formula, space group, system, functional, mean atomic volume [Å³/atom]
La2YBiO4Te2, Amm2, -2% uniaxial strain along [010], MACE-MPA-0 (machine-learned potential), 21